compound  space group  method  result
Nb<sub>2</sub>SiP  P4mm  rVV10  density of states within about 0.2 eV of the Fermi level 0.521 states/eV per atom; mean Fermi velocity 4.075 10⁵ m/s
Ti<sub>2</sub>CuAl<sub>3</sub>  R-3m  HSE  net moment 0.33 μB/atom